DFT (r2SCAN) gives TiCr₅Ga₂ (P-4m2, #115) (calculated at 600 K) a phonon frequency below which 50% of the heat is carried for a grain size of 100 nm of 115 cm^-1 and a phonon frequency below which 90% of the heat is carried for a grain size of 100 nm of 212 cm^-1.

DFT (r2SCAN) gives ordered YAgSe₁.₅S₀.₅ (Cm, #8) (remark: signs depend on the cell's orientation) an electro-optical coefficient r33 of -1.80 pm/V, an electro-optical coefficient r11 of 1.13 pm/V, an electro-optical coefficient r42 of -0.55 pm/V, an electro-optical coefficient r53 of -0.51 pm/V, an electro-optical coefficient r23 of -0.50 pm/V and an electro-optical coefficient r31 of -0.18 pm/V.

DFT (r2SCAN) predicts that Bi₂MoO₆ (Pca2₁, #29) has a largest linear electro-optic coefficient of 11.1 pm/V, a maximum electro-optic figure of merit n³r of 153 pm/V and a maximum n³r/ε with ε along the applied field of 4.45 pm/V.

DFT (r2SCAN) predicts that La₂ScGaO₆ (P2₁/c, #14) (calculated at 600 K) has a phonon frequency below which 50% of the heat is carried for a grain size of 100 nm of 60 cm^-1 and a phonon frequency below which 90% of the heat is carried for a grain size of 100 nm of 272 cm^-1.

r2SCAN+U predicts that MgNiMn₃O₈ (R-3m, #166) has an average second-order on-site IFC of Mg atoms of 184 N/m, an average second-order on-site IFC of Ni atoms of 187 N/m, an average second-order on-site IFC of Mn atoms of 474 N/m and an average second-order on-site IFC of O atoms of 239 N/m.

r2SCAN+U and HSE06 predicts that BaMn₂O₃ (Immm, #71) has a static dielectric constant ε0 of 18.6.

r2SCAN+U+rVV10 gives V2Te2O7F2 (P-1) a mass-specific isochoric heat capacity at 298 K of 0.485 J g⁻¹ K⁻¹.

HSE06+SOC gives conduction-band electrons in HfTi₂Ni₄Sb₄ (I-42m, #121) a thermopower at 300 K for a doping level of 1e+18 cm⁻³ of -545 uV/K, a thermopower at 300 K for a doping level of 1e+19 cm⁻³ of -349 uV/K, a thermopower at 300 K for a doping level of 1e+20 cm⁻³ of -172 uV/K and a thermopower at 300 K for a doping level of 1e+21 cm⁻³ of -54 uV/K.